First-principles data

Calculations on CdSnGe2O7 (space group C2) ((001) biaxial strain, ε = -0.8%) with LDA yield a mean atomic volume of 12.6 A^3/atom. Calculations on magnesium tin oxide (MgSnO2) (space group P4mm) with PBE+D3(BJ) yield a unit-cell parameter a of 3.865 angstrom, a lattice parameter c of 4.577 angstrom, a crystal density of 4.251 g/cc and an average nearest-neighbour interatomic distance of 2.055 angstrom. Calculations on barium hexaboride (BaB6) (space group Pm-3m) ((110) biaxial strain, ε = -3.6%) with PBEsol yield a minimum optical phonon frequency ω_min at the Γ point (imaginary modes negative) of 177.8 cm⁻¹. Calculations on Sc4InAlN6 (space group C2/m) (+1% uniaxial strain along [001]) with r2SCAN yield a minimum optical phonon frequency ω_min at the Γ point (imaginary modes negative) of 137.9 cm⁻¹, an average high-frequency dielectric constant of 8.138 and a directionally averaged long-wavelength refractive index of 2.853. With PW91, we obtain for a 2D slab of PTeAsSe2 (uniaxially strained in-plane by +6%, normal to a shortest lattice vector, remaining dimensions unchanged) (remark: doubtful) a conduction band minimum below the vacuum level of 4.48 eV. As measured, unstrained C (diamond, Fd-3m) has a smallest direct gap of 7.35 eV. Calculations on 4H diamond (carbon) (-0.8% uniaxial strain parallel to [0001]) with B3PW91 yield a computed minimum direct energy gap of 7.112 eV. With PBE, we obtain for iron monostannide (FeSn) (space group P6/mmm) (lattice fixed to that of FeGe) an average nearest-neighbour interatomic distance of 2.479 angstrom and an average Sn-site bond length (6 nearest neighbors) of 2.479 angstrom. Calculations on the Ba-Al compound BaAl4 (space group I4/mmm) (+0.75% uniaxial strain parallel to [001]) with LAK yield a computed band gap Eg of 0.00 eV.